Calculated properties

## Ti2B2C (#194), (10-13) surface plane
PBEsol results
surface energy: 3.39 J/m2

## CaZnAlSbO6 (#86), (201) surface plane
r2SCAN results
remark: may be polar
surface energy: 1.70 J/m2